Computed values

r²SCAN on HSE06 geometries run on rutile GeO2 (P42/mnm), Mn on Ge's site, charge -1, spin 2, about D2h symmetry, nucleus: O with 3 Ge at 1.84 to 1.90 Å, 4.4 Å from the atom with the most spin, mean of 2 alike finished: quadrupole coupling eQVzz/h of ¹⁷O = 7.40 MHz, net spin on the atom (in its Voronoi cell) = 0.006 electrons
HSE06 run on alpha-Al2O3 (R-3c), Na on Al's site, charge 0, spin 1, about C1 symmetry, nucleus: O with 4 Al at 1.87 to 2.03 Å, 2.18 Å from the atom with the most spin finished: principal ¹⁷O hyperfine value (smallest in size) = -1.91 MHz, principal ¹⁷O hyperfine value (middle in size) = -2.06 MHz, principal ¹⁷O hyperfine value (largest in size) = -72.2 MHz, core-polarization part of the isotropic ¹⁷O hyperfine coupling = 19.5 MHz
r2SCAN run on a-InGaZnO (In:Ga:Zn = 5:1:6), Zn atom (bonded to 4 O at 1.90 to 2.07 Å) (the lower in coupling of 2 such), sample 5, generated by quenching, no defect introduced (remark: such values missed their lab check; a learned potential made the glass) finished: quadrupole coupling C_Q of ⁶⁷Zn = -17.9 MHz, field-gradient asymmetry η = 0.48
transition-state theory on r²SCAN+rVV10 run on Cu single adatom on graphene, 1.5% biaxial stretch (remark: this method missed its lab check on barriers; only a scale, as the barrier is under 3 kT) finished: rate per path of hopping in the easiest direction (25 °C) = 8.7e+11 s⁻¹, rate per path of hopping in the easiest direction (100 °C) = 9.1e+11 s⁻¹, rate per path of hopping in the easiest direction (250 °C) = 9.6e+11 s⁻¹, rate per path of hopping in the easiest direction (400 °C) = 9.9e+11 s⁻¹
ωB97M-V//ωB97X-D3(BJ) run on vapor-phase oxidative addition (OA) step Mo(CH2CHCHCH2)2 + HCl → MoH(CH2CHCHCH2)2Cl (remark: this method missed its lab check on transition metals' reaction enthalpies; a species has a lower, rearranged form) finished: reaction enthalpy at 298 K = -164.3 kJ/mol, Gibbs energy of reaction at 100 °C and 1 bar = -102.0 kJ/mol, Gibbs energy of reaction at 200 °C and 1 bar = -85.1 kJ/mol, Gibbs energy of reaction at 300 °C and 1 bar = -68.1 kJ/mol, Gibbs energy of reaction at 400 °C and 1 bar = -51.1 kJ/mol
r2SCAN run on pentatitanium trisilicide (Ti5Si3) (P6_3/mcm, hexagonal), Mn5Si3-type phase, stretched in the [10-10] direction under uniaxial stress conditions (remark: not checked against measurements; approximate; only a few wavevectors were tested) finished: true stress at the first instability (by a soft phonon) = 28.4 GPa, engineering tensile strain at the first instability = 18.4 %
rev-vdW-DF2 run on reaction Ru(EtCp)(dmpd)* → Ru(CH3C(CH)CHC(CH2)CH3)(EtCp)* + H* on Ru(0001) precovered with 7.5 CO per nm², 1.59 nm² cell, dmpd: 2,4-dimethylpentadienyl (remark: this method missed its lab check on clean surfaces' barriers; any barrier to entering the layer is left out) finished: energy of the transition state relative to the gas-phase reactant = -1.39 eV
harmonic transition-state theory on r²SCAN+rVV10//rev-vdW-DF2 run on SiH3Cl* dissociation into SiH3* and Cl* on the Si-terminated (112) surface of tetragonal WSi2 with 16.9 preadsorbed F atoms per nm², slab area 1.24 × 10⁻¹⁴ cm² per cell (remark: the same calculation in rev-vdW-DF2 missed its lab check on clean surfaces' barriers; the surface itself rearranges; the layer has a lower arrangement that the search missed; the layer rearranges into a higher form than its reference, and a lower one may exist; may include a further rebuilding of the surface) finished: log10 of the forward rate constant in s⁻¹ (200 °C) = -33.8, log10 of the forward rate constant in s⁻¹ (300 °C) = -25.9, log10 of the forward rate constant in s⁻¹ (400 °C) = -20.4